rev-vdW-DF2 gives cyclo[CH(Si)CHCHCHCH]/CoSi2(111) adsorption system (Si-terminated surface) a Bader charge on the adsorbate (net) of 0.30 e, a change in work function due to adsorption of one adsorbate per 1.12 nm² of -0.61 eV and a largest harmonic frequency of the adsorbed species of 3136 cm^-1. rev-vdW-DF2 predicts that MoCp(CO)2 adsorbed on Mo(111) has a Bader charge on the adsorbate (net) of -2.71 e, a change in work function due to adsorption of one adsorbate per 1.55 nm² of -0.16 eV and a largest harmonic frequency of the adsorbed species of 3091 cm^-1. rev-vdW-DF2 gives IrF6 on Ir(111) with 3.9 preadsorbed NH per nm² (A = 1.03 nm²) (remark: the layer has a lower arrangement that the search missed; the search may have missed a lower arrangement of the layer) a Bader charge on the adsorbate (net) of -1.30 e, a ΔΦ (after minus before adsorption) of 2.32 eV and a largest harmonic frequency of the adsorbed species of 620 cm^-1. rev-vdW-DF2 gives CH3O adsorbed on the (0001) face of ruthenium with an existing adlayer of 1.9 EtCp/nm² (A = 1.59 nm²) a Bader charge on the adsorbate (net) of -0.52 e, a ΔΦ (after minus before adsorption) of -0.13 eV and a largest harmonic frequency of the adsorbed species of 2987 cm^-1. r²SCAN+rVV10 gives RuCp2 adsorbed on amorphous SiO2 with 4.1 Si-CH3 per nm² (molecularly adsorbed at 0.69 per nm²) (remark: one small patch, and a learned potential made the glass) a Bader charge on the adsorbate (net, positive for electron loss) of 0.01 e and a vacuum energy level shift on adsorption of -0.02 eV. rev-vdW-DF2 predicts that O adatom on the Rh(111) surface with an initial CH2CHCH2 areal density of 3.0 nm⁻² (A = 1.01 nm²) has a Bader charge on the adsorbate (net) of -0.79 e, a ΔΦ (after minus before adsorption) of 0.10 eV and a largest harmonic frequency of the adsorbed species of 458 cm^-1. r²SCAN+rVV10 gives NH3 on hydroxylated m-HfO2 (-111) with 2.3 on-top OH, 2.3 bridging OH and 2.3 co-adsorbed H2O molecules per nm² (molecularly adsorbed at 0.76 per nm²) a Bader charge on the adsorbate (net, positive for electron loss) of 0.08 e and a vacuum energy level shift on adsorption of -0.46 eV. rev-vdW-DF2 predicts that CCCHCHCHCHCHCO on Cu(111) has a Bader charge on the adsorbate (net) of -1.25 e, a change in work function due to adsorption of one adsorbate per 0.9 nm² of -0.58 eV and a largest harmonic frequency of the adsorbed species of 3072 cm^-1. r²SCAN+rVV10 predicts that NH3* on β-Ga2O3(010) fluorinated with 2.9 on-top and 8.7 bridging F per nm² (molecularly adsorbed at 0.73 per nm²) (remark: the surface is metastable, as it has a lower form; a bond of the surface opens) has a Bader charge on the adsorbate (net, positive for electron loss) of 0.23 e and a vacuum energy level shift on adsorption of -0.69 eV. r²SCAN+rVV10 predicts that EtSH adsorbed on diamond(100)-(2×1), with one H on each dimer atom (molecularly adsorbed at 0.99 per nm²) has a Bader charge on the adsorbate (net, positive for electron loss) of -0.01 e and a vacuum energy level shift on adsorption of -0.23 eV. r²SCAN+rVV10 gives SiMe3(NMe2) adsorbed on amorphous Al2O3 with 7.2 F per nm² (molecularly adsorbed at 0.90 per nm²) (remark: one small patch, and a learned potential made the glass; the surface is metastable, as it has a lower form; a bond of the surface opens) a Bader charge on the adsorbate (net, positive for electron loss) of 0.07 e and a vacuum energy level shift on adsorption of -1.41 eV. r²SCAN+rVV10 gives ZrCp(NMe2)3 adsorbed on bare TiN(100) (molecularly adsorbed at 0.86 per nm²) a Bader charge on the adsorbate (net, positive for electron loss) of -0.39 e and a change in surface work function due to the adsorbate of -0.29 eV.